{"compound": "otherwise clean GaAs(001)-c(4×4)α", "system": "reaction C2H5* → H* + C2H4(g) (β-hydride elimination; the group's β H atom goes to a surface Ga atom that is two bonds from its site) at the two atoms of one dimer (Ga-C2H5 and bare As), the dimer is the middle one of its block, 1.28 nm² cell", "method": "transition-state theory on r2SCAN+rVV10", "remark": "not checked against measurements; a lower path may exist; the products lie above the transition state", "log10[k(400 °C)/s⁻¹]": 1.4, "log10[k(550 °C)/s⁻¹]": 3.5, "log10[k(700 °C)/s⁻¹]": 5.0}
{"compound": "the reaction CH2CHCHCHO* → CH2CHCHCO* + H* on Ir(211)", "method": "harmonic transition-state theory on rev-vdW-DF2", "remark": "this method missed its lab check on barriers", "log10 k_fwd (s⁻¹) at 200 °C": 6.0, "log10 k_fwd (s⁻¹) at 300 °C": 7.2, "log10 k_fwd (s⁻¹) at 400 °C": 8.1, "log10 of the reverse rate coefficient in s⁻¹ per surface site at 300 °C, for unit coverages of the reacting species": 5.6}
{"compound": "bond-breaking step that turns adsorbed Ti(NH3)I3 into adsorbed Ti(NH3)I2 plus iodine adatom on N/Ti-terminated TiN(100)", "method": "optB88-vdW//rev-vdW-DF2", "remark": "the same calculation in rev-vdW-DF2 missed its lab check; the top lies below the separated reactants or products", "barrier height from the adsorbed reactant to the transition state [eV]": 0.55}
{"compound": "isolated neutral Zr–Bi diatomic system", "system": "lowest electronic state found, positive if the Bi end is positive", "method": "scalar-relativistic r2SCAN", "dipole moment at R = 0.35 Å [D]": -0.54, "dipole moment at R = 0.4 Å [D]": -3.30, "dipole moment at R = 0.45 Å [D]": -1.94, "dipole moment at R = 0.5 Å [D]": -3.78, "dipole moment at R = 0.6 Å [D]": -4.24, "dipole moment at R = 0.7 Å [D]": -4.67}
{"compound": "Q³ α-cristobalite SiO2(101) surface (4.9 SiOH nm⁻²)", "system": "band of the antisymmetric N-C stretch of CH3 bonded to N (mixed with the skeletal bend at Si bonded to C, two N and O; the higher in wavenumber of 2 such; one mode per cell) at the reacting site after the step O-H* + SiMe2(NMe2)2 → O-SiMe(NMe2)2* + CH4, 1.6 nm² cell", "method": "rev-vdW-DF2", "remark": "not checked against measurements; the product may have lower forms", "out-of-plane IR intensity per cell [km/mol]": 15}
{"compound": "amorphous InGaZnO4 of low density (4.75 g/cm³)", "system": "Ga atom (bonded to 4 O; 3.57 Å from the defect) at interstitial H (charge +1; as a hydroxyl; nearest metals Zn at 2.6 Å, In at 2.6 Å, In at 2.7 Å, Ga at 3.3 Å and Ga at 3.6 Å)", "method": "LAK on r2SCAN geometries", "remark": "such values missed their lab check; a learned potential made the glass; includes a lasting rearrangement of the glass; the sign means little, as η is near 1", "⁷¹Ga quadrupolar coupling constant C_Q [MHz]": 4.3}
{"compound": "reaction Mo(PhEt)2* → Mo(cyclo[C(CHCH3)CHCHCHCHCH])(PhEt)* + H* on Mo(110) precovered with 4.6 CN per nm²", "system": "1.75 nm² cell, PhEt: ethylbenzene", "method": "r2SCAN+rVV10//rev-vdW-DF2", "remark": "the same calculation in rev-vdW-DF2 missed its lab check on clean surfaces' barriers; it binds differently on the clean surface; the clean surface's cell may differ in width", "transition-state destabilization relative to the clean surface, both energies referenced to the gas (positive = less stable) [eV]": 0.64}
{"compound": "Cu", "space_group": "Fm-3m, cubic", "system": "step running along the [011] direction on the (100) facet, unreconstructed, one layer high, from the vicinal (3 -1 1) surface with terraces 3.8 Å wide", "method": "DFT-PBEsol", "decrease in step formation energy per step period upon structural relaxation [meV]": 28, "additional missing neighbours per period along the step compared with the terraces (within 3.03 Å)": 1, "period along the step edge [Å]": 2.52, "height difference between adjacent terraces [Å]": 1.78}
{"compound": "surface reaction COH_ads → OH_ads + C_ads over W(110)", "method": "rev-vdW-DF2", "remark": "not checked against measurements", "surface reaction energy ΔE, each adsorbate in its own cell [eV]": -1.26}
{"compound": "the transition state for diffusion of N into the Si-terminated NiSi2(111) surface", "system": "2.0 N atoms/nm², between its most stable site on the surface and that up to 2.58 Å deep", "method": "rev-vdW-DF2", "lower transverse-mode frequency of nitrogen in the rigid-lattice approximation [cm-1]": 522, "vibrational wavenumber of N in the frozen host (upper of two modes normal to the path) [cm-1]": 738}
{"compound": "a single W adatom on Si(100)-(2×1), with one OH and one H on each dimer, and every OH on the same side of the row", "system": "including any reaction with the surface", "method": "DFT-PBEsol", "remark": "the same calculation in r2SCAN+rVV10 missed its lab check; an atom lies within the surface; it reacts with the surface, and a lower structure may well be missing", "E_bind vs. free atom (> 0 if bound) [eV]": 5.71}
{"compound": "gas-phase dissociation SbH2Et → SbHEt + H", "method": "ωB97M-V//ωB97X-D3(BJ)", "remark": "not checked against measurements", "dissociation energy at 0 K [eV]": 2.80}